With r²SCAN+rVV10, we obtain for P-3m1 MgI2(0001) on F-43m GaAs(110), fit 3 an ideal work of separation of 0.168 J/m^2, a d_min (film–substrate) of 3.82 Å and a potential step due to the interface dipole of -0.124 eV.